Computed values

| Crystal | Space group | Case | Method | Remark | Result |
|---|---|---|---|---|---|
| In₄Fe₃ | C2/m, monoclinic | - | r2SCAN meta-GGA | - | density of states within about 0.4 eV of the Fermi level 0.418 states/eV per atom; spin polarisation near the Fermi level -22.31 %; largest spin moment on one atom 2.894 μB |
| V₂TiC₂ | Immm, orthorhombic | substitutional N on the C site, 25% N | r2SCAN-L | - | density of states within about 0.4 eV of the Fermi level 0.460 states/eV per atom |
| CuCo | P3m1, trigonal | - | r2SCAN meta-GGA | - | density of states within about 0.4 eV of the Fermi level 0.583 states/eV per atom; spin polarisation near the Fermi level -51.95 %; largest spin moment on one atom 1.843 μB |
| Fe₁₇CrGe₆ | C2, monoclinic | - | DFT-LDA | - | density of states within about 0.4 eV of the Fermi level 1.181 states/eV per atom; spin polarisation near the Fermi level -18.80 %; largest spin moment on one atom 1.896 μB |
| Heusler GaCo₂Fe | - | substitutional Zn on the Co site, 25% Zn | DFT (PBEsol) | - | density of states within about 0.4 eV of the Fermi level 0.666 states/eV per atom; spin polarisation near the Fermi level -44.06 %; net spin moment of the cell 8.835 μB; largest spin moment on one atom 2.654 μB |
| Ca2CuO3 | Immm | Pt substituting for Cu, 11.1% Pt | vdW-DF-C09 | - | density of states within about 0.4 eV of the Fermi level 0.116 states/eV per atom |
| Cr3Si-type PtTi₃ | - | substitutional Y on the Pt site, 25% Y | SCAN | doubtful: the average over energy may be far from the value at the Fermi level itself, and can even change the other way | density of states within about 0.4 eV of the Fermi level 1.141 states/eV per atom |
| NbMoAlC | P63mc | - | mBEEF | - | density of states within about 0.4 eV of the Fermi level 0.442 states/eV per atom |
| Sc3ZrO6 | P21/m | neutral O vacancy (site 4 of 6), 40-atom cell | r2SCAN+rVV10 | - | density of states within about 0.4 eV of the Fermi level 0.105 states/eV per atom |
| NiCoB | Fdd2, orthorhombic | substitutional Fe on the Co site, 1 in 8 | DFT (PBEsol) | - | density of states within about 0.4 eV of the Fermi level 0.950 states/eV per atom; net spin moment of the cell 0.000 μB; largest spin moment on one atom 0.000 μB |
| YNi4Cu8 | C2/m | neutral H interstitial, 26-atom cell | OFR2 | - | density of states within about 0.4 eV of the Fermi level 0.581 states/eV per atom |
| Sn₃InAg₄Ba₂ | C222, orthorhombic | substitutional Al on the Sn site (5-fold site), 1 in 9 | HISS | - | density of states within about 0.4 eV of the Fermi level 0.425 states/eV per atom |